DFT results

Y3TaO7 (P-1), Cl substituting for O (site 1 of 7), 1 in 28; r2SCAN meta-GGA; substitution energy 3.65 eV
ε-Fe3Ge, Pd substituting for Ge, 1 in 6; MACE-MPA-0 (machine-learned potential); substitution energy 0.64 eV
FeRhPd (P4/nmm); GGA-PBEsol; density of states within about 0.2 eV of the Fermi level 1.068 states/eV per atom; spin polarisation near the Fermi level 2.17 %; shear modulus (Hill average) 98.64 GPa; Young's modulus (Hill average) 255.8 GPa; elastic constant C11 372.1 GPa; elastic constant C12 100.7 GPa
Ti2MoGe2 (P4/mbm); SOGGA; density of states within about 0.2 eV of the Fermi level 0.395 states/eV per atom
Sc2W2C3 (C2/m); GGA-PBEsol; elastic Debye temperature 523.6 K
Ca4FeO5 (I4/m), (100) surface, 14.7 Å film; GGA-PBEsol; magnetic moment 0.40 μB per atom
Ba2SrS3 (P-3m1), (10-10) face, 11.4 Å film; r2SCAN meta-GGA; surface energy 1.00 J/m²
Ga6AsSb5 (R3), Pb substituting for Ga (site 4 of 4), 1 in 12; optB86b-vdW (remark: doubtful: it includes the strain energy of another functional's geometry); substitution energy 1.22 eV
CrAl7 (Fm-3m), neutral Cr-on-Al antisite defect (next to 12 Al), 32-atom cell; GGA-PBEsol (remark: doubtful); net spin moment of the cell 12.44 μB
SrCaSn2O6 (Pmn21); r²SCAN+rVV10; computed widest gap near the Fermi level 2.890 eV; computed gap between filled and empty levels 2.890 eV
CdI3 (C2), neutral Cd-site vacancy, 32-atom cell, Cd-rich; GGA-PBEsol; formation energy 2.77 eV
hexagonal perovskite barium nickelate; HSE06 hybrid DFT; bulk modulus 97 GPa
Ba2Mg17 (R-3m), neutral Mg-site vacancy (10-fold site), 38-atom cell, Ba-rich; GGA-PBEsol; formation energy 0.89 eV
Ir3RhP8 (P1); GGA-PBEsol; formation energy -0.78 eV per atom
Fe4IrCoSi2 (P-4m2); GGA-PBEsol; largest spin moment on one atom 2.692 μB
La2MnPt3As4 (P-4m2), neutral Pt-on-As antisite defect (site 3 of 3), 30-atom cell; r²SCAN+rVV10 (remark: not the ground state); density of states within about 0.4 eV of the Fermi level 0.376 states/eV per atom; spin polarisation near the Fermi level -6.74 %; net spin moment of the cell 12.51 μB; largest spin moment on one atom 4.055 μB